DFT results

Ga₂Al₄N₃As₃ (P3m1), Hg on the Al site (HgAl) (next to 4 As), 1 in 12
functional: HSE06 hybrid DFT
remark: doubtful: it includes the strain energy of another functional's geometry
substitution energy E_sub: 1.90 eV

SnPtS₄ (P3̄m1), As on the S site (AsS) (site 1 of 4), 1 in 24
functional: vdW-DF-cx
remark: doubtful: it includes the strain energy of another functional's geometry
substitution energy E_sub: 1.75 eV

ordered Zr₀.₆Ti₀.₄S₂ (P1̄), N on the S site (NS) (site 3 of 5), 1 in 20
functional: HSE06+D3(BJ)
remark: doubtful: it includes the strain energy of another functional's geometry
substitution energy E_sub: 1.95 eV

GeSi₃C (R3m), Al on the Si site (AlSi) (site 3 of 6), 1 in 18
functional: HSE06 hybrid DFT
substitution energy E_sub: 1.30 eV

MgLaIr₂Ge₂ (P3̄m1), Zr on the La site (ZrLa), 1 in 6
functional: DFT (PBEsol)
remark: doubtful
substitution energy E_sub: 2.87 eV

thortveitite-type scandium pyrogermanate (C2/m), Si on the Ge site (SiGe), 1 in 6
functional: WC
remark: doubtful: it includes the strain energy of another functional's geometry
substitution energy E_sub: -3.76 eV

LiAlSi₂O₆ (C222), S on the O site (SO) (3-fold site), 1 in 18
functional: SevenNet-l3i5 (machine-learned potential)
substitution energy E_sub: 4.13 eV

AgCd₂GaTe₄ (I4̄2m), Al on the Ga site (AlGa), 1 in 4
functional: HSE06 hybrid DFT
substitution energy E_sub: -0.41 eV

hafnium silicate (HfSiO₄) (I4₁/amd), Pd on the Hf site (PdHf), 1 in 8
functional: r2SCAN+rVV10
substitution energy E_sub: 13.28 eV

Cd₃Ga₂HfO₈ (P1), Al on the Cd site (AlCd) (site 3 of 3), 1 in 6
functional: DFT (PBEsol)
remark: doubtful: it relaxed to a cell whose proportions differ from the given one's by over 8%
substitution energy E_sub: -4.21 eV

LaZnSbS (R3̄m), P on the Sb site (PSb), 1 in 8
functional: MACE-MPA-0 (machine-learned potential)
substitution energy E_sub: -0.05 eV

zinc-blende SiGe (F-43m), S substituting for Ge, 1 in 27
functional: DFT-LDA
remark: doubtful: it includes the strain energy of another functional's geometry
substitution energy E_sub: 0.83 eV

KNa₂BO₃ (Pmmn), Ag on the Na site (AgNa), 1 in 8
functional: DFT-LDA
remark: doubtful: it includes the strain energy of another functional's geometry
substitution energy E_sub: 3.07 eV

InAl2N2P (Cm), O substituting for N (site 3 of 4), 1 in 12
functional: HSE06 hybrid DFT
remark: doubtful: it includes the strain energy of another functional's geometry
substitution energy E_sub: -1.14 eV

Ba2CdPoO6 (Fm-3m), F substituting for O, 1 in 24
functional: DFT (PBEsol)
remark: doubtful
substitution energy E_sub: -2.01 eV

Mn₃Si₄ (I4/mmm), Zn on the Si site (ZnSi) (next to 8 Mn and 6 Si), 1 in 20
functional: PET-OMat-S (machine-learned potential)
substitution energy E_sub: 1.08 eV

niobium trisulfide-I (P1̄), Si on the S site (SiS) (site 4 of 6), 1 in 24
functional: optB88-vdW
remark: doubtful: it includes the strain energy of another functional's geometry
substitution energy E_sub: 2.73 eV

Mg₂Ga (P31c), In on the Ga site (InGa) (site 1 of 2), 1 in 18
functional: DFT (PBEsol)
remark: doubtful: the cells may differ in a second way, such as a distortion that only some of them made, so their differences needn't come from the stated change
substitution energy E_sub: 0.40 eV

Ge3N4 (I41/amd), Bi substituting for Ge (4-fold site), 1 in 12
functional: r2SCAN meta-GGA
substitution energy E_sub: 4.02 eV

hexagonal YGaO₃ (P6₃cm), Ti on the Y site (TiY) (site 1 of 2), 1 in 6
functional: DFT (PBEsol)
substitution energy E_sub: 2.60 eV

silicon ditelluride (SiTe₂), Al on the Si site (AlSi) in a sheet, 1 in 8
functional: HSE06 hybrid DFT
remark: doubtful: it includes the strain energy of another functional's geometry
substitution energy E_sub: -0.16 eV

PdNiIn₄ (Fmmm), Pb on the In site (PbIn), 1 in 16
functional: SevenNet-l3i5 (machine-learned potential)
substitution energy E_sub: 0.48 eV

potassium niobate (KNbO₃) (Pm), As on the Nb site (AsNb), 1 in 6
functional: vdW-DF3-opt2
remark: doubtful: it includes the strain energy of another functional's geometry
substitution energy E_sub: 6.82 eV

Ba₃YSb₃ (C2/c), Ca on the Ba site (CaBa) (4-fold site), 1 in 12
functional: r2SCAN+SOC
remark: doubtful: it includes the strain energy of another functional's geometry
substitution energy E_sub: 0.42 eV